Computed values

HSE06 gives triclinic Al1 Na1 S1 Se2 Si1 Te1 (No. 1) a theoretical least direct gap of 2.81 eV and a theoretical band gap with spin-orbit coupling of 2.81 eV. r2SCAN predicts that RbBaB3O6 (P6322) has a theoretical least direct gap of 4.73 eV.